{"formula": "ZrTaCN", "sg": "P3m1", "xc": "PET-OMat-S (machine-learned potential)", "elastic stiffness constant C44 [GPa]": 97.57, "ν_H": 0.273, "longitudinal sound velocity v_l (polycrystalline) [km/s]": 6.448, "speed of sound (shear waves, polycrystal) [km/s]": 3.603, "θ_D from the mean sound velocity [K]": 526.3}